Simulation summary

r²SCAN gives MoCrB4 [#186] a largest atomic moment of 0.38 μB, a magnetisation of 0.00 T, a size of the spin polarisation at Fermi level of 0.0 % and a lead of parallel spins over the best other order of -3 meV per magnetic atom.
r²SCAN+rVV10 gives Mg2CrV2O6 [C2] a largest atomic moment of 2.34 μB, a magnetisation of 0.22 T and a lead of parallel spins over the best other order of -94.1 meV per magnetic atom.
r²SCAN+U gives K2NiPdF6 [#123] a largest atomic moment of 1.70 μB and a magnetisation of 0.00 T.
r²SCAN+U predicts that CaCrO(AsO4) [#15] has a largest atomic moment of 2.29 μB, a magnetisation of 0.00 T and a lead of parallel spins over the best other order of -30 meV per magnetic atom.
r²SCAN+U gives Pb2Fe2O5 [#99] a largest atomic moment of 3.78 μB, a magnetisation of 0.00 T and a lead of parallel spins over the best other order of -264 meV per magnetic atom.
r²SCAN+U gives Li2Fe3SbO8 [Cc] (remark: the magnetic order is undecided) a largest atomic moment of 3.98 μB, a magnetisation of 0.39 T and a lead of parallel spins over the best other order of -69 meV per magnetic atom.
PBE predicts that Ti5Hg3Ga [#193] has a largest atomic moment of 0.16 μB, a magnetisation of 0.08 T, a size of the spin polarisation at Fermi level of 11 % and a lead of parallel spins over the best other order of 0.9 meV per magnetic atom.
r²SCAN predicts that Ba2MnTcO6 [#164] has a largest atomic moment of 2.42 μB, a magnetisation of 0.00 T and a lead of parallel spins over the best other order of -261 meV per magnetic atom.
PBE predicts that La4MgMn4I [#83] has a largest atomic moment of 3.19 μB, a magnetisation of 0.51 T, a size of the spin polarisation at Fermi level of 44 % and a lead of parallel spins over the best other order of 37 meV per magnetic atom.
r²SCAN gives Cu4O4F [C2/c] a largest atomic moment of 0.52 μB, a magnetisation of 0.00 T, a size of the spin polarisation at Fermi level of 0.0 % and a lead of parallel spins over the best other order of -34.5 meV per magnetic atom.
r²SCAN+U gives K2CoO3 [Cmcm] a largest atomic moment of 2.85 μB, a magnetisation of 0.00 T and a lead of parallel spins over the best other order of -327 meV per magnetic atom.
r²SCAN+rVV10 predicts that K2AgF4 [P21/c] (remark: the magnetic order is undecided) has a largest atomic moment of 0.56 μB, a magnetisation of 0.10 T and a lead of parallel spins over the best other order of 0.0 meV per magnetic atom.
r²SCAN+U gives MnCr2O4 [#227] a largest atomic moment of 4.02 μB, a magnetisation of 0.15 T and a lead of parallel spins over the best other order of -25 meV per magnetic atom. As measured, it has a saturation moment per atom of 0.176 μB.
PBE predicts that Cs6EuTe4 [P-43m] has a largest atomic moment of 6.92 μB, a magnetisation of 0.12 T and a lead of parallel spins over the best other order of 0.0 meV per magnetic atom.
r²SCAN+U predicts that La2TiVO6 [#12] has a largest atomic moment of 2.01 μB, a magnetisation of 0.00 T and a lead of parallel spins over the best other order of -20 meV per magnetic atom.
r²SCAN predicts that NaHgF6 [#82] has a largest atomic moment of 0.31 μB, a magnetisation of 0.00 T and a lead of parallel spins over the best other order of -1.9 meV per magnetic atom.